## ScV2Ga4 [I4/mmm]
r2SCAN results
remark: With all its spins parallel, the crystal lies 115 meV per spin above this order in r2SCAN, which is far less than in the model. So its spins don't follow the model, and none of these values can be relied on
mean spins with what they induce (V): 1.38 μB